First-principles data

reaction Mo((CH3)3CN)2(N(CH3)2)* → Mo((CH3)3CN)(N(CH3)2)* + (CH3)3CN* on Mo/N-terminated β-Mo2N(001) by rev-vdW-DF2 (remark: the program warned about an electronic state; the barrier may be too low, as DFT didn't follow the whole path) => transition-state Mo–N bond length for the bond being broken 2.83 Å, ν‡ (magnitude of the imaginary frequency, fixed slab) 44 1/cm, net Bader charge of the adsorbate at the transition state -1.17 e, zero-point energy correction to the forward activation energy -0.01 eV